Relaxed structures from a DFT study of a free-standing 3.09 nm thick (010) film of TiSi2 (Fddd); with a the shortest axis and c the longest, 45 atomic layers, both faces Si-terminated and cut 0.72 Å above the next Ti layer

They can include metastable forms, forms that only their symmetry keeps from distorting, and reference structures, such as a clean host or a free molecule. Many lattices were held, and may come from another functional.

A film (30 Si and 15 Ti atoms), relaxed in PBEsol:
45
Lattice="4.7813 0 0 2.3906 4.2622 0 0 0 45.3" pbc="T T F"
Si 3.857 2.43 7.811
Ti 4.729 0.078 8.39
Si 1.262 2.137 9.025
Si 4.731 4.24 9.546
Ti 3.556 2.111 10.422
Si 7.162 4.26 11.097
Si 5.961 2.122 11.702
Ti 4.761 4.249 12.383
Si 3.57 2.116 13.136
Si 7.155 4.248 13.771
Ti 5.965 2.114 14.476
Si 4.768 4.246 15.172
Si 3.572 2.116 15.812
Ti 7.162 4.251 16.514
Si 5.968 2.121 17.223
Si 4.774 4.253 17.851
Ti 3.58 2.122 18.558
Si 2.386 4.254 19.263
Si 1.191 2.123 19.903
Ti 4.779 4.256 20.606
Si 3.584 2.125 21.312
Si 2.39 4.256 21.945
Ti 1.197 2.124 22.651
Si 4.783 4.255 23.358
Si 3.589 2.123 23.99
Ti 2.395 4.254 24.696
Si 1.201 2.122 25.4
Si 4.787 4.253 26.039
Ti 3.593 2.12 26.745
Si 2.398 4.251 27.451
Si 1.205 2.118 28.079
Ti 4.791 4.249 28.788
Si 3.599 2.115 29.49
Si 2.403 4.245 30.13
Ti 1.205 2.114 30.826
Si 4.797 4.248 31.531
Si 3.599 2.117 32.166
Ti 2.408 4.25 32.92
Si 1.208 2.123 33.601
Si 4.788 4.26 34.206
Ti 3.613 2.111 34.88
Si 2.438 4.24 35.759
Si 5.909 2.137 36.278
Ti 2.441 0.077 36.913
Si 3.319 2.426 37.491

A film (30 Si and 15 Ti atoms), relaxed in PBEsol:
45
Lattice="4.7813 0 0 2.3906 4.2622 0 0 0 45.3" pbc="T T F"
Si 3.586 2.131 7.814
Ti 0 0 8.379
Si 1.195 2.131 9.018
Si 2.391 0 9.49
Ti 3.586 2.131 10.441
Si 0 0 11.084
Si 1.195 2.131 11.696
Ti 2.391 0 12.375
Si 3.586 2.131 13.135
Si 0 0 13.768
Ti 1.195 2.131 14.476
Si 2.391 0 15.167
Si 3.586 2.131 15.811
Ti 0 0 16.512
Si 1.195 2.131 17.22
Si 2.391 0 17.85
Ti 3.586 2.131 18.555
Si 0 0 19.261
Si 1.195 2.131 19.9
Ti 2.391 0 20.606
Si 3.586 2.131 21.31
Si 0 0 21.943
Ti 1.195 2.131 22.65
Si 2.391 0 23.357
Si 3.586 2.131 23.99
Ti 0 0 24.694
Si 1.195 2.131 25.4
Si 2.391 0 26.039
Ti 3.586 2.131 26.745
Si 0 0 27.45
Si 1.195 2.131 28.08
Ti 2.391 0 28.788
Si 3.586 2.131 29.489
Si 0 0 30.133
Ti 1.195 2.131 30.824
Si 2.391 0 31.532
Si 3.586 2.131 32.165
Ti 0 0 32.925
Si 1.195 2.131 33.604
Si 2.391 0 34.216
Ti 3.586 2.131 34.859
Si 0 0 35.81
Si 1.195 2.131 36.282
Ti 2.391 0 36.921
Si 3.586 2.131 37.486

A film (30 Si and 15 Ti atoms), relaxed in r2SCAN:
45
Lattice="4.7813 0 0 2.3906 4.2622 0 0 0 45.3" pbc="T T F"
Si 3.934 2.478 7.699
Ti 4.732 0.085 8.296
Si 1.258 2.14 8.968
Si 4.727 4.244 9.448
Ti 3.56 2.111 10.326
Si 0.002 0.001 11.04
Si 5.968 2.128 11.618
Ti 4.768 4.253 12.321
Si 3.579 2.119 13.081
Si 7.159 4.249 13.703
Ti 1.191 2.112 14.426
Si 4.773 4.243 15.138
Si 3.578 2.112 15.755
Ti 2.385 4.245 16.471
Si 1.191 2.114 17.201
Si 4.777 4.245 17.807
Ti 3.582 2.115 18.534
Si 2.387 4.246 19.251
Si 1.192 2.115 19.873
Ti 4.779 4.246 20.592
Si 3.584 2.115 21.314
Si 2.389 4.246 21.931
Ti 1.195 2.115 22.651
Si 4.782 4.246 23.372
Si 3.587 2.115 23.988
Ti 2.393 4.246 24.711
Si 1.199 2.114 25.43
Si 4.785 4.246 26.051
Ti 3.59 2.114 26.769
Si 2.394 4.245 27.495
Si 1.2 2.113 28.102
Ti 4.787 4.245 28.831
Si 3.594 2.112 29.547
Si 2.399 4.243 30.164
Ti 1.2 2.112 30.876
Si 4.794 4.249 31.6
Si 3.593 2.118 32.222
Ti 2.404 4.253 32.982
Si 1.203 2.128 33.685
Si 2.388 0.001 34.262
Ti 3.612 2.11 34.976
Si 2.444 4.244 35.854
Si 5.914 2.14 36.335
Ti 2.44 0.084 37.007
Si 3.238 2.478 37.604
